DFT results

SnPt2Li (10-10) surface in #194, 3.9 Å film | r2SCAN+SOC (remark: doubtful) | electronic DOS in a window of about ±0.2 eV centered on the Fermi energy: 0.631 states/eV per atom
Pb2CGe (11-20) surface in #160, 6.1 Å film | PBE+D3 | electronic DOS in a window of about ±0.2 eV centered on the Fermi energy: 0.325 states/eV per atom
K6CSe in C2/m | PBE+D3(BJ) | electronic DOS in a window of about ±0.4 eV centered on the Fermi energy: 0.638 states/eV per atom
TiMgN2 in #62, vanadium atom occupying a Ti lattice site, 12.5% V | mBJ | total magnetic moment per cell: 1 μB | maximum local spin moment: 0.841 μB